First-principles data

| Compound | Symmetry | Functional | Remark | Energy of mixing ΔE_mix (reference states: Y3Sc4N7 and Al3Sc4N7, both in space group C2/m) [meV/atom] |
|---|---|---|---|---|
| YAl2Sc4N7 | C2/m, no. 12 | PBEsol | doubtful: it includes the strain energy of another functional's geometry | 72.04 |